Calculated properties

bare Co(0001) surface, Ru atom (bonded to 8 C, and to 3 Co of the surface) of intact adsorbed (benzene)(1,3-cyclohexadiene)ruthenium, coverage 1.19 per nm² by RPBE ΔSCF on r2SCAN+rVV10 geometries (remark: not checked against measurements; partly dissociated, with a bond stretched by over 18%; less sure for a transition metal in a compound) -> core-level Ru 3d5/2 binding-energy shift (relative to Ru bonded to 10 C in gaseous Ru(C6H6)(chd), after adding the adsorbate-free surface's work function) -0.60 eV
platinum silicide (Pt2Si) (#139), freestanding 0.33 nm thick membrane with (101) surface orientation, made, 3 atomic layers, both faces Pt-terminated and cut 0.82 Å above the next Si layer by DFT (r2SCAN) (remark: this method missed its lab check on elements' work functions) -> Φ 5.31 eV
abstraction SiH3N(CH3)2(g) + Br(g) → SiH3N(CH2)(CH3)(g) + HBr(g) by PW6B95-D3(BJ)//ωB97X-D3(BJ) -> reaction enthalpy ΔH_r (298 K) 14.8 kJ mol⁻¹
In-Ga-Zn oxide (amorphous, 1:2:1 metal atomic ratio), O atom (bonded to 1 In and 2 Ga at 1.83 to 2.24 Å), defect-free, quenched sample 8 by r2SCAN with semicore states (remark: such values missed their lab check; a learned potential made the glass) -> ¹⁷O quadrupole coupling C_Q (eQV_zz/h) 5.42 MHz
NbAs (I41md), free-standing 1.13 nm thick (112) film, 10 atomic layers, unlike faces with the top one Nb-terminated, with 3.2 N atoms/nm² adsorbed in an ordered layer on the top face, 300 K, current along [11-1] by RPBE on rescaled r2SCAN geometries (remark: not checked against measurements; functionals differ widely on its moments) -> width-normalized ballistic conductance at ΔE_F = -0.2 eV 2.05 G₀/nm, width-normalized ballistic conductance at ΔE_F = -0.1 eV 2.26 G₀/nm, width-normalized ballistic conductance at ΔE_F = +0.1 eV 2.95 G₀/nm, width-normalized ballistic conductance at ΔE_F = +0.2 eV 2.86 G₀/nm
hydroxylated alpha-Al2O3 (0001) surface with 15.3 bridging OH groups per square nanometre, reaction O-H* + O-SiH2Cl* → (O)2SiH2* + HCl (later ligand exchange; following O-H* + SiH2Cl2 → O-SiH2Cl* + HCl; the grafted Si is bonded to one O of the surface), 1.37 nm² cell by HSE06-D3(BJ)//r2SCAN+rVV10 (remark: not checked against measurements) -> E_rxn to the isolated products, best site sampled 0.76 eV
In-Ga-Zn oxide (amorphous, 1:4:1 metal atomic ratio), O atom (bonded to 3 In and 1 Ga; 2.94 Å from the defect) at interstitial H (charge -1; as a hydroxyl; nearest metals Ga at 2.5 Å, Zn at 2.7 Å, In at 2.7 Å, Ga at 3.0 Å and In at 3.0 Å) by DFT (r2SCAN) (remark: not checked against measurements; a learned potential made the glass; it may ionize in a larger cell; metals trap two of the electrons, and in HSE06 such forms are almost never as stable as charge +1; includes a lasting rearrangement of the glass; without the cell's charged background, about 0.2 eV higher per unit of positive charge; with the core hole its sign may differ) -> O 1s binding energy shift without final-state effects, relative to the O average in the defect-free film -0.09 eV, initial-state contribution to the O 1s binding energy shift, referenced to the same atom with no defect present -0.26 eV
amorphous InGaZnO4 of low density (5.53 g/cm³), In atom (bonded to 5 O; 3.81 Å from the defect) at an O vacancy (charge 0; the missing O was bonded to 2 In and 2 Ga; nearest metals Ga at 1.8 Å, In at 1.9 Å, Ga at 2.4 Å, In at 2.6 Å and Ga at 3.4 Å) by LAK on r2SCAN geometries (remark: such values missed their lab check, which had only other elements; a learned potential made the glass) -> ¹¹⁵In quadrupolar coupling constant C_Q -220 MHz
CH3OH* → CH2OH* + H* on Ru(0001) precovered with 2.9 CH2CHCH2/nm², 1.02 nm² cell by optB88-vdW//rev-vdW-DF2 (remark: the same calculation in rev-vdW-DF2 missed its lab check on clean surfaces' barriers; any barrier to entering the layer is left out) -> transition-state energy relative to the gas-phase reactant 0.32 eV
gas-to-solid reaction forming one TiSi2(s) from TiI4(g) and 4 SiH3Cl(g), with 2 SiCl2(g), 6 H2(g) and 2 I2(g) as by-products by CCSD(T) with measured sublimation enthalpies and rev-vdW-DF2's formation energy of the solid -> enthalpy change of the reaction at 298 K 5.11 eV
AlCl3 adsorbed on the (100) facet of NiAl with Al as the terminating layer by RPBE//rev-vdW-DF2 (remark: the same calculation in rev-vdW-DF2 missed its lab check on binding energies) -> harmonic Gibbs free energy of adsorption at 10 Pa and 200 °C -0.63 eV, harmonic Gibbs free energy of adsorption at 10 Pa and 300 °C -0.38 eV, harmonic Gibbs free energy of adsorption at 10 Pa and 400 °C -0.14 eV
beta-Ga2O3 (C2/m), Mn on Ga's site, octahedral Ga site, charge +1, 3 unpaired electrons, no free-carrier scattering, 1e20 defects/cm³ by r2SCAN + T-matrix and Boltzmann transport (remark: this method missed its lab check on dopants that give free carriers; the defect's scattering is probably a little low; leaves out scattering by the defect's spin or reorientation; the longest shear waves are probably too slow) -> average rate of phonon scattering by defects at 1 THz from bond-stiffness changes alone 0.062 ns⁻¹
H_i in a-In-Ge-O (In:Ge = 5:1), 155-atom sample no. 6 by DD-PBE0 + transition-state theory with r2SCAN prefactors (remark: a learned potential made the glass; the activation energy is too high, to judge by measurements on In-Ga-Zn oxides) -> E_a(D) of the defect (q = +1, 100–400 °C) 1.02 eV, log10 of the pre-exponential factor of the diffusion coefficient in cm²/s, q = +1, from 100 to 400 °C -2.0
solid Ga(iPr-guan)2H, molecular crystal, space group P21/c, 4 formula units per primitive cell, hypothetical packing copied from the Al analogue by rev-vdW-DF2 (remark: this method missed its lab check on differences between like compounds; this functional's sublimation energies depend on the pseudopotentials) -> vibrationless sublimation energy Δ_subE at 0 K 130.0 kJ mol⁻¹, approximate solid-to-gas enthalpy change at 298 K (static energy change − 2RT) 125.0 kJ mol⁻¹, rigid-molecule static sublimation energy (in-crystal molecular geometry) 139.3 kJ mol⁻¹, intramolecular energy change on going from the crystal conformation to the relaxed gas-phase conformation -9.3 kJ mol⁻¹
bixbyite In2O3, defect pair of a Zn substitutional on In and a Ti substitutional on In, charge 0, on the In site with 6 O at 2.18 Å and the In site with 6 O at 2.13 to 2.23 Å, atom: Zn with 5 O at 2.01 to 2.50 Å, part of the defect by DFT (r2SCAN) -> net Bader charge on Zn in the ground state 1.34 e
organosilicate glass (SiCOH) with one methyl group to each Si (modelled as Si22C22O33H66), one Kr atom, at one cell's bottleneck, centred 1.96 Å from the nearest atom of the undisturbed glass, closest contact Kr to H 2.66 Å by PBE0-D3(BJ) on r2SCAN+rVV10 geometries (remark: not checked against measurements; the glass is a bond-switching model) -> permeation barrier (highest point on the lowest-barrier path through the glass, relative to the free gas) 0.71 eV, migration barrier from the lowest-energy site to the highest saddle point on the most favorable path through the glass 0.85 eV
Si-H bond of Si(OSiH3)2(SiH3)-H, a cluster model of silicon's native oxide, cleaved in water by HF2⁻ with NH4⁺, 3 further explicit waters, etchant at 1 mol/L, its parts already together, associative path by ωB97M-V/C-PCM//B3LYP-D4 (remark: this method missed its lab check; the change with temperature is unreliable) -> base-10 logarithm of the per-bond Eyring rate in s⁻¹ at 80 °C and a pre-associated etchant concentration of 1 mol L⁻¹ 1.1
gas-phase oxidative-addition pathway from CuI + CH3OH to CuH(CH3O)I by ωB97X-D3(BJ) (remark: a species has a lower, rearranged form; a species is a high-lying triplet, not what would really form) -> r(O···H) in the product (cleaved bond) 2.67 Å, Mayer bond order (MBO) of the cleaved O–H bond in the product 0.03, newly formed Cu–O bond distance in the product 1.81 Å, Mayer bond order of the new Cu-O bond in the product 0.75, newly formed Cu–H bond distance in the product 1.57 Å, Mayer bond order of the new Cu-H bond in the product 0.70
(10-10)-oriented AlN surface, otherwise free of adsorbates, reaction Zn(C2H5)2(g) + NH2* → NH(ZnC2H5)* + C2H6(g) (exchange with a surface group; the two bonds swap partners) at a surface Al atom, a neighbouring N bears H, 1.23 nm² cell by rev-vdW-DF2//r2SCAN+rVV10 (remark: not checked against measurements; a barrierless path may exist; a higher saddle may lie on the way; a lower path may exist; the saddle covers only a later part of the step) -> E_TS − E_IS (activation barrier from the start of the path) 0.96 eV, energy of the activated complex with the isolated reactants taken as zero -1.64 eV, overall barrier for reaction and desorption, taken as the largest uphill energy difference from any earlier to any later state 1.01 eV
iridium silicide (IrSi) (#62), Ar bound to the Si vacancy by r2SCAN+rVV10 on rescaled r2SCAN geometries (remark: not checked against measurements; the small cell strains the interstitial, raising its energy) -> common logarithm of the vacancy content per matrix atom that puts half of the Ar in Ar–vacancy complexes at 100 °C -47.6, common logarithm of the vacancy content per matrix atom that puts half of the Ar in Ar–vacancy complexes at 400 °C -26.5, common logarithm of the vacancy content per matrix atom that puts half of the Ar in Ar–vacancy complexes at 800 °C -16.8
one adsorbed gold atom at a step with a triangular microfacet (B type) on the (111) surface of silver by transition-state theory on r2SCAN+rVV10 (remark: this method missed its lab check on barriers; the prefactor is assumed, and may be tenfold off; only a scale, as the barrier is under 3 kT) -> push-out rate per path for descending the step at 250 °C 7.1e+10 s⁻¹, push-out rate per path for descending the step at 400 °C 1.3e+11 s⁻¹
antipolar orthorhombic (Pbca) Hf0.5Zr0.5O2 with Ga on 12.5% of the cation sites and compensating vacancies on 3.12% of the O sites, clamped to the polar phase's (111) plane at 0% biaxial strain, in its own lowest orientation, one quasi-random Hf14Zr14Ga4O62 cell by DFT (LDA) (remark: not checked against measurements) -> total energy relative to the ferroelectric orthorhombic (Pca2_1) film 16.8 meV per formula unit
h-BN (#194), defect pair of antisite N on the B sublattice and an Al substitutional on B, at the measured lattice, charge +2, atom: B with 3 N at 1.41 to 1.51 Å, 2.5 Å from the defect by PBEsol ΔSCF on r2SCAN geometries (remark: such values missed their lab check, which had only other elements) -> B 1s core-electron binding energy shift (ΔCEBE) relative to the pristine lattice 2.40 eV
substrate-free Hf0.5Zr0.5O2 film with a thickness of 6 cation layers, cut parallel to the (010) plane of the polar Pca21 crystal, polar axis c, Hf and Zr in alternate planes, 2×1 cell, bare, doped with 1 Sr for Hf and 1 O vacancy per 53 Å² cell, dopants in the second cation layer by r2SCAN+rVV10 (remark: this method missed its lab check; includes a lasting rearrangement of the host with the dopants in the middle; includes a rearrangement of a face with the dopants in the middle) -> Sr segregation energy relative to the central layer of the film, negative for favorable segregation 0.124 eV per Sr
freestanding Hf0.5Zr0.5O2 membrane with (101) faces and 6 cation layers, derived from the tetragonal P42/nmc polymorph, indexed on a 3.6 × 3.6 × 5.2 Å cell, Hf and Zr in alternate planes, bare, doped with 1 Ti for Hf per 45 Å² cell, dopants in the middle layers by r2SCAN+rVV10 (remark: not checked against measurements) -> average change in bond vectors upon doping, cation layer 1 counted inward from the surface, mean over both sides 0.10 Å, average change in bond vectors upon doping, cation layer 2 counted inward from the surface, mean over both sides 0.10 Å, average change in bond vectors upon doping, cation layer 3 counted inward from the surface, mean over both sides 0.15 Å
C (#227), interstitial F atom, charge -1, no free-carrier scattering, 1e20 defects/cm³ by r2SCAN + T-matrix and Boltzmann transport (remark: this method missed its lab check on dopants that give free carriers; may not be converged in the phonon mesh; rough, as an atom is too loosely held to be harmonic) -> κ_L reduction at 300 K 62 %, extra thermal resistivity at T = 300 K 0.71 m K/kW
Ag substituting for Ir at the Σ5 (310)[001] symmetric tilt grain boundary in IrAl with the CsCl structure, most stable site, one solute atom per 0.85 nm² by DFT (r2SCAN) -> solute-to-nearest-Al distance for the Ag solute 2.58 Å, solute-to-nearest-Ir distance for the Ag solute 2.62 Å, Bader charge on the Ag solute atom -0.64 e, Voronoi volume of the Ag solute 15.6 Å^3
short-circuited IrO2(100)/Hf0.5Zr0.5O2(001)/IrO2(100) capacitor with a polar Pca2_1 film and O-terminated electrodes, 8 cation planes thick, ordered alloy, rutile IrO2 strained to fit the film, abrupt single-domain model, polarization counted from cubic fluorite, with 1/2 O added and 1/2 H added for each outermost cation at its top interface, at the top electrode by PBEsol with a finer k-mesh on r2SCAN+rVV10 geometries (remark: the same calculation in r2SCAN+rVV10 missed its lab check; sensitive to spin; includes any change in the interface's bonding) -> electron barrier change ΔΦ_n upon polarization switching (away from the electrode minus toward it) 0.08 eV
α-BeO, defect pair of an interstitial H atom and a F substitutional on O, charge 0, Cs symmetry, atom: the defect's F, with 2 Be and 1 H as neighbours by DFT (r2SCAN) -> largest principal self-force constant with all other atoms frozen 19.9 eV/Å², intermediate principal value of the onsite force-constant tensor Φ_ii (all other atoms clamped) 17.9 eV/Å², on-site IFC (softest axis, other atoms fixed) 3.85 eV/Å²
SiH4* dissociation to SiH3* + H* on the (110) face of Si-terminated Mo3Si carrying 3.7 PF3 per nm², 1.35 nm² cell by r2SCAN+rVV10//rev-vdW-DF2 (remark: the same calculation in rev-vdW-DF2 missed its lab check on clean surfaces' barriers; the layer rearranges into a higher form than its reference, and a lower one may exist) -> barrier height from the adsorbed reactant to the transition state 0.23 eV, reverse activation energy relative to the separately adsorbed products 0.01 eV, transition-state energy relative to the gas-phase reactant -0.94 eV, ΔE_TS relative to the clean surface (gas-phase reference for both) 0.35 eV
interstitial H near the interface of SiO2 on relaxed Si0.25Ge0.75(001), 1.0 Å into the amorphous SiO2 from interface 2, bonded to 1 Ge + 1 Si at charge +1, bonded to 1 Si at charge -1 by hybrid DFT (HSE06) (remark: one site in one model; its depth differs with its charge; this method missed its lab check) -> effective correlation energy U for defect charge q = 0 -0.15 eV
an extra Ti atom in hydrogenated amorphous silicon nitride (SiN:H) with 20% H, charge 0, mean over cells' lowest sites by DFT (r2SCAN) (remark: not checked against measurements; the glass is a bond-switching model) -> dissolution energy relative to bulk Ti -0.54 eV, dissolution energy with respect to a free Ti atom -5.19 eV